Calculated properties

Q: What does r²SCAN+rVV10 give for the reaction AsH3(g) → AsH2* + H* (dissociative adsorption) at the two atoms of one dimer (bare Si and bare Si) on Cl/Si(001)-(2×1), Cl-covered everywhere but the reaction site (surface supercell of 2.36 nm²)?
A: The transition-state interatomic distance of the As–Si bond made in the reaction is 2.40 Å, the transition-state interatomic distance of the H–Si bond made in the reaction is 2.16 Å, the d(As–H) at the TS (bond cleaved) is 1.63 Å and the ν_i(TS), lower bound is 834 cm^-1.